{"formula": "amorphous InGaZnO_x (In/Ga/Zn molar ratio 1/3/6)", "case": "9 O atoms (those within 4 Å of the defect) at an O vacancy (charge +2; the missing O was bonded to 1 In and 2 Zn; nearest metals In at 2.1 Å, Zn at 2.3 Å, Zn at 3.0 Å, Ga at 3.3 Å and Zn at 3.4 Å)", "xc": "r2SCAN", "remark": "not checked against measurements; a learned potential made the glass; without the cell's charged background, about 0.2 eV higher per unit of positive charge", "mean O 1s binding energy shift in the initial-state approximation, relative to the same atoms without the defect [eV]": 0.33}
{"formula": "amorphous InGaZnO₄ cooled from the melt at 3 K/ps", "case": "96 O atoms, pristine, quenched model 3", "xc": "r2SCAN", "remark": "not checked against measurements; a learned potential made the glass", "site-averaged O 1s binding energy shift ΔEB without final-state effects for the 6 atoms with a first coordination shell of 2 In and 2 Zn, relative to the overall O average [eV]": -0.17, "site-averaged O 1s binding energy shift ΔEB without final-state effects for the 4 atoms with a first coordination shell of 3 In and 1 Ga, relative to the overall O average [eV]": 0.21, "site-averaged O 1s binding energy shift ΔEB without final-state effects for the 3 atoms with a first coordination shell of 3 In and 1 Zn, relative to the overall O average [eV]": -0.17, "site-averaged O 1s binding energy shift ΔEB without final-state effects for the 8 atoms with a first coordination shell of 1 In and 2 Ga, relative to the overall O average [eV]": 0.06, "initial-state O 1s core-level shift (CLS) averaged over the 5 sites bonded to 1 In, 2 Ga and 1 Zn and referenced to the mean binding energy of all O sites [eV]": 0.22, "initial-state O 1s core-level shift (CLS) averaged over the 16 sites bonded to 1 In, 1 Ga and 1 Zn and referenced to the mean binding energy of all O sites [eV]": -0.18}
{"formula": "m-HfO₂(010) with TiN(001) top and bottom electrodes and 3.7 additional O atoms per nm²", "case": "model's 48 O atoms bonded to four Hf in the monoclinic HfO2(010) in a stack", "xc": "PBEsol on r²SCAN geometries", "remark": "atoms' shifts narrowly missed their lab check; one small model of the interface; the shift's zero is unsure by a few tenths of an eV", "average initial-state O 1s core-level shift relative to the mean binding energy 3–5.5 Å from the metal in monoclinic HfO₂(010) [eV]": 0.22, "lowest initial-state ΔEB(O 1s) w.r.t. the mean EB of sites 3–5.5 Å from the metal in monoclinic HfO₂(010) [eV]": -0.05, "maximum initial-state (IS) O 1s core-level binding-energy shift, with zero at the mean line 3–5.5 Å into the monoclinic HfO₂(010) from the metal [eV]": 0.35}
{"formula": "amorphous InGaZnO_x (In/Ga/Zn molar ratio 2/1/1)", "case": "12 non-hydroxyl O atoms (those within 4 Å of the defect) at interstitial H (charge -1; as a hydroxyl; nearest metals In at 2.8 Å, In at 2.8 Å, In at 2.9 Å, In at 3.0 Å and In at 3.1 Å)", "xc": "r2SCAN", "remark": "not checked against measurements; a learned potential made the glass; it may ionize in a larger cell; metals trap two of the electrons, and in HSE06 such forms are almost never as stable as charge +1; includes a lasting rearrangement of the glass; without the cell's charged background, about 0.2 eV higher per unit of positive charge", "mean O 1s binding energy shift in the initial-state approximation, relative to the same atoms without the defect [eV]": -0.04}
{"formula": "amorphous InGaZnO₄ capped with amorphous HfO₂", "case": "model's 7 O atoms bonded to two In, one Ga and one Zn in the amorphous InGaZnO4 in a stack", "xc": "PBEsol on HSE06 geometries", "remark": "atoms' shifts narrowly missed their lab check; one small model of the interface", "avg. initial-state O 1s CLS vs. mean BE in the a-InGaZnO₄ interior [eV]": -0.02, "lowest initial-state shift ΔEB of the O 1s level relative to its mean in the interior of the amorphous InGaZnO₄ [eV]": -0.39, "max. initial-state O 1s BE shift (vs. mean BE inside the a-InGaZnO₄) [eV]": 0.50}
{"formula": "HfO₂-on-SiO₂ dielectric stack on the (110) surface of silicon", "case": "model's 2 O atoms bonded to two Si in the amorphous HfO2 in a stack", "xc": "PBEsol on HSE06 geometries", "remark": "atoms' shifts narrowly missed their lab check; one small model of the interface; includes this model's interface dipole", "average initial-state O 1s BE shift vs. the mean BE inside a-SiO₂ on the channel's top face [eV]": 0.17, "lowest O 1s binding energy shift in the initial-state approximation with respect to the average line position within the amorphous SiO₂ on top of the channel [eV]": -0.11, "maximum initial-state O 1s core-level shift relative to the mean line inside the amorphous SiO₂ on the upper face of the channel [eV]": 0.45}
{"formula": "a-InGaO (In:Ga = 3:1)", "case": "10 non-hydroxyl O atoms (those within 4 Å of the defect) at interstitial H (charge -1; as a hydroxyl; nearest metals In at 2.5 Å, In at 2.5 Å, In at 2.8 Å, In at 3.0 Å and In at 3.1 Å)", "xc": "r2SCAN", "remark": "not checked against measurements; a learned potential made the glass; it may ionize in a larger cell; metals trap two of the electrons, and in HSE06 such forms are almost never as stable as charge +1; includes a lasting rearrangement of the glass; without the cell's charged background, about 0.2 eV higher per unit of positive charge", "mean O 1s binding energy shift in the initial-state approximation, relative to the same atoms without the defect [eV]": 0.02}
{"formula": "amorphous InGaZnO_x (In/Ga/Zn molar ratio 1/3/2)", "case": "13 O atoms (those within 4 Å of the defect) at an O vacancy holding one H (charge +1; as H on metal; the missing O was bonded to 1 In, 1 Ga and 1 Zn; nearest metals Zn at 1.8 Å, In at 2.2 Å, Ga at 2.7 Å, Zn at 3.3 Å and Zn at 3.7 Å)", "xc": "r2SCAN", "remark": "not checked against measurements; a learned potential made the glass; without the cell's charged background, about 0.2 eV higher per unit of positive charge", "mean O 1s binding energy shift in the initial-state approximation, relative to the same atoms without the defect [eV]": 0.07}
{"formula": "amorphous InGaZnO_x (In/Ga/Zn molar ratio 1/1/2)", "case": "90 O atoms, pristine, quenched model 1", "xc": "r2SCAN", "remark": "not checked against measurements; a learned potential made the glass", "site-averaged O 1s binding energy shift ΔEB without final-state effects for the 7 atoms with a first coordination shell of 2 In and 2 Zn, relative to the overall O average [eV]": 0.07, "site-averaged O 1s binding energy shift ΔEB without final-state effects for the 4 atoms with a first coordination shell of 1 In and 2 Ga, relative to the overall O average [eV]": 0.00, "initial-state O 1s core-level shift (CLS) averaged over the 4 sites bonded to 1 In, 2 Ga and 1 Zn and referenced to the mean binding energy of all O sites [eV]": 0.40, "initial-state O 1s core-level shift (CLS) averaged over the 14 sites bonded to 1 In, 1 Ga and 1 Zn and referenced to the mean binding energy of all O sites [eV]": -0.20, "initial-state O 1s core-level shift (CLS) averaged over the 10 sites bonded to 1 In, 1 Ga and 2 Zn and referenced to the mean binding energy of all O sites [eV]": 0.32, "site-averaged O 1s binding energy shift ΔEB without final-state effects for the 11 atoms with a first coordination shell of 1 In and 3 Zn, relative to the overall O average [eV]": 0.02}
{"formula": "amorphous In-Ga-Zn oxide (In:Ga:Zn = 2:1:2)", "case": "12 non-hydroxyl O atoms (those within 4 Å of the defect) at interstitial H (charge -1; as a hydroxyl; nearest metals Ga at 2.5 Å, Ga at 2.6 Å, Zn at 2.7 Å, Zn at 2.7 Å and Zn at 3.0 Å)", "xc": "r2SCAN", "remark": "not checked against measurements; a learned potential made the glass; it may ionize in a larger cell; metals trap two of the electrons, and in HSE06 such forms are almost never as stable as charge +1; includes a lasting rearrangement of the glass; without the cell's charged background, about 0.2 eV higher per unit of positive charge", "mean O 1s binding energy shift in the initial-state approximation, relative to the same atoms without the defect [eV]": -0.06}
{"formula": "amorphous InGaZnO_x (In/Ga/Zn molar ratio 10/1/1)", "case": "19 O atoms (those within 4 Å of the defect) at an O vacancy holding one H (charge -1; as H on metal; the missing O was bonded to 4 In; nearest metals In at 1.7 Å, In at 1.9 Å, In at 2.2 Å, In at 3.1 Å and In at 3.7 Å)", "xc": "r2SCAN", "remark": "not checked against measurements; a learned potential made the glass; it may ionize in a larger cell; metals trap two of the electrons, and in HSE06 such forms are almost never as stable as charge +1; without the cell's charged background, about 0.2 eV higher per unit of positive charge", "mean O 1s binding energy shift in the initial-state approximation, relative to the same atoms without the defect [eV]": -0.05}
{"formula": "amorphous In-Ga-Zn oxide (In:Ga:Zn = 4:2:3)", "case": "23 non-hydroxyl O atoms (those within 4 Å of the defect) at an O vacancy holding two H (charge +2; as one H on metal and a hydroxyl; the missing O was bonded to 3 In and 1 Zn; nearest metals In at 2.0 Å, Zn at 2.1 Å, In at 2.3 Å, In at 2.7 Å and Ga at 3.1 Å)", "xc": "r2SCAN", "remark": "not checked against measurements; a learned potential made the glass; without the cell's charged background, about 0.2 eV higher per unit of positive charge", "mean O 1s binding energy shift in the initial-state approximation, relative to the same atoms without the defect [eV]": 0.22}